Calculated properties

We ran r²SCAN+U on a neutral Ba vacancy in Ba2YMoO6 (space group P-1) (Ba-rich) and found that its ΔEf is 4.9 eV.
We ran r2SCAN on a neutral Mg vacancy in Mg3ZnS4 (space group P-43m) (Mg-rich) and found that its ΔEf is 6.2 eV.
When a neutral Sr vacancy in SrN (space group C2/m) (site 4i at 0.35 0 0.11, Sr-rich) is calculated with r2SCAN, the ΔEf is 3.5 eV.
When the Vac_Si[0] defect in tetragonal Cu8Si (space group I4/mmm) (μ_Si at the Si-rich limit) is calculated with r2SCAN, the ΔEf is 1.1 eV.
We ran r2SCAN on the Vac_Ta[0] defect in cubic TaW7 (space group Im-3m) (μ_Ta at the Ta-rich limit) and found that its ΔEf is 4.8 eV.
When the Vac_Si[0] defect in two-layer pseudowollastonite (monocalcium silicate) (4e (0, 0.84, 0.25), Si-rich environment) is calculated with r2SCAN, the ΔEf is 11.4 eV.
We ran r2SCAN on a neutral La vacancy in LaYCu2O2Te2 (space group P4mm) (La-rich) and found that its ΔEf is 6.6 eV.
When the Vac_O[0] defect in orthorhombic SrCuO2 (space group Cmcm) (4c position, (x, y, z) = (0, 0.56, 0.25), oxygen-rich environment) is calculated with r2SCAN, the ΔEf is 2.7 eV.
When the Va_Sr[0] defect in orthorhombic SrV3O7 (space group Pnma) (μ_Sr at the Sr-rich limit) is calculated with r²SCAN+U, the ΔEf is 7.2 eV.
When the Vac_P[0] defect in trigonal LiSmCu2P2 (space group P-3m1) (μ_P at the P-rich limit) is calculated with r2SCAN, the ΔEf is 3.3 eV.
When a neutral Ni vacancy in GdNiO3 (space group Pnma) (Ni-rich) is calculated with r²SCAN+U, the ΔEf is 4.1 eV.
We ran r²SCAN+rVV10 on the Vac_Ge[0] defect in orthorhombic copper metagermanate (μ_Ge at the Ge-rich limit) and found that its ΔEf is 7.9 eV.
We ran r2SCAN on the Vac_Ga[0] defect in hexagonal BaGaGe (space group P63/mmc) (μ_Ga at the Ga-rich limit) (remark: Another defect let the crystal relax to a form that is 3 meV per atom lower, so the crystal may be unstable, though in a metal so small a gain may come from the sampling of k-points) and found that its ΔEf is 0.9 eV.
We ran r²SCAN+rVV10 on the Vac_S[0] defect in orthorhombic ordered Sb2Se1.5S1.5 (space group Pmc21) (2b position, fractional coordinates (0.5, 0.45, 0.27), sulfur-rich conditions) and found that its ΔEf is 1.8 eV.
We ran r2SCAN on the Vac_Pt[0] defect in pyrite-type platinum diantimonide (μ_Pt at the Pt-rich limit) and found that its ΔEf is 3.8 eV.
When the Vac_Te[0] defect in rhombohedral ScSb3Te6 (space group R-3m) (lattice site 3a (0 0 0), μ_Te at the Te-rich limit) is calculated with r²SCAN+rVV10, the ΔEf is 1.6 eV.